Within r2SCAN, Sc6Ni5Ag (Cmmm, no. 65) is found to have a C_abs/V of a small sphere in water (400–700 nm) of 21 μm²/μm³ and a C_abs/V of a small sphere in water (700–1350 nm) of 10 μm²/μm³.

Rb2NbI6 (C2/m, no. 12) was studied in r2SCAN+rVV10, where its 4p orbital population per Rb atom (occupied states) equals 6.0, its occupied Rb 4p band centre relative to the VBM equals -11.05 eV, its 4d orbital population per Nb atom (occupied states) equals 3.9, its occupied Nb 4d band centre relative to the VBM equals -2.93 eV, its 5p orbital population per I atom (occupied states) equals 5.4 and its occupied I 5p band centre relative to the VBM equals -2.39 eV.

Within r2SCAN + spin-orbit coupling, CoNbO4 (C2/m, no. 12) is found to have a SOC-induced valence-band spin splitting of 0.00 meV, a VB spin-splitting coefficient α of 0.00 eV Å, a spin splitting Δ_CB of 0.00 meV and a conduction band spin splitting parameter α_c of 0.00 eV Å.

Within HSE06, KBeAs (P-6m2, no. 187) is found to have a calculated minimum direct band gap of 1.81 eV and a calculated band gap including spin-orbit coupling of 1.61 eV.

Within r2SCAN+U shifted to the HSE06 gap, AgCoInF6 (P-31c, no. 163) is found to have a refractive index extrapolated to infinite wavelength of 1.53, an ε_∞ of 2.35, an index of refraction n for 589 nm light of 1.55, a long-wavelength Δn of 0.028, a 589 nm birefringence of 0.029 and an Abbe's number of 49.

CaCuSeF (P4/nmm, no. 129) was studied in r2SCAN, where its modulus of rigidity (G) equals 34.3 GPa, its elastic modulus equals 89.1 GPa, its Poisson's ratio ν equals 0.30, its volumetric mass density equals 5.13 g/cm^3, its bulk modulus equals 73.5 GPa and its Ranganathan–Ostoja-Starzewski anisotropy index equals 0.38.

Within r2SCAN+rVV10, BaIn2Sb2 (R-3m, no. 166) is found to have an average Bader volume of Ba of 29.4 Å^3, an average Bader volume of In of 29.8 Å^3 and an average Bader volume of Sb of 43.8 Å^3.

YTa2Fe9 (R-3m, no. 166) was studied in r2SCAN, where its unscreened plasma frequency equals 2.78 eV, its v_F,rms equals 2.92 ×10⁵ m/s, its ρλ equals 20.2 ×10⁻¹⁶ Ω m², its plasma frequency along the direction where it is lowest equals 2.20 eV, its ω_p,max equals 3.03 eV and its ρ_0λ along the best axis equals 17.4 ×10⁻¹⁶ Ω m².

Within r2SCAN, La2Al3 (Fdd2, no. 43) is found to have a formation enthalpy of -0.44 eV atom⁻¹.

Within r2SCAN, La2NiRu3 (R-3m, no. 166) is found to have a formation enthalpy of -0.20 eV atom⁻¹.

NaPaOSe2 (Cmcm, no. 63) was studied in r2SCAN + spin-orbit coupling, where its SOC-induced valence-band spin splitting equals 0.00 meV, its VB spin-splitting coefficient α equals 0.00 eV Å, its spin splitting Δ_CB equals 0.00 meV and its conduction band spin splitting parameter α_c equals 0.00 eV Å.

Ti2NiPtAl2 (P-6m2, no. 187) was studied in r2SCAN, where its 3p orbital population per Al atom (occupied states) equals 2.5 and its DOS-weighted average of E − E_F over occupied Al 3p states equals -3.30 eV.

Within r2SCAN+rVV10, Ba3ScAs3 (P21/c) is found to have an electron density-of-states effective mass of 3.2 m_0, a N_c at room temperature of 1.4e+20 cm^-3, an energy separation between the two lowest conduction bands of 0.00 eV, a hole effective mass of 3.5 m_0, a DOS effective mass m*_DOS (holes) of 5.9 m_0 and an effective density of states at the valence band edge at room temperature of 3.6e+20 cm^-3.

Nb2VRu (P4/mmm, no. 123) was studied in r2SCAN, where its Fermi-level density of states equals 0.56 per eV per atom.

Ca3CeV4O12 (Pm, no. 6) was studied in r2SCAN+U, where its first-neighbor distance r(V–O) equals 1.87 Å, its first-neighbor distance r(Ca–O) equals 2.31 Å and its first-neighbor distance r(Ce–O) equals 2.35 Å.

Within r2SCAN+U, In2CrWO8 (Cmmm, no. 65) is found to have an electron band mass of 28.00 m_0.